Simulation summary

According to PET-OMat-S (machine-learned potential), Sn₂VTa (I4mm, No. 107) has a highest zone-centre vibration of the computed cell of 237.5 cm⁻¹ and an energy of mixing from VSn and TaSn in the I4/mmm structure of 10.21 meV/atom.
According to HSE06 hybrid DFT, ScZr4TaSi4 (P4/m) has a density of states within about 0.2 eV of the Fermi level of 0.612 states/eV per atom.